Computed values

La2NiCuGe2 (P-6m2) by MACE-MPA-0 (machine-learned potential) -> lowest q = 0 optical phonon frequency ν_opt (minus sign if imaginary) 65.68 cm⁻¹